Calculated properties

With G₀W₀@r2SCAN, we obtain for Rb<sub>2</sub>Ni<sub>3</sub>Se<sub>4</sub> in Fddd (gap: G0W0, wavelength: 589, thickness: 500) a calculated G0W0 band gap used for the scissor correction of the spectrum of 1.28 eV.